DFT results

crystal & symmetry & theory & electronic DOS in a window of about ±0.2 eV centered on the Fermi energy [states/eV per atom] \\
\hline
rhombohedral Hf6CSb & R-3 & r2SCAN meta-GGA & 0.421 \\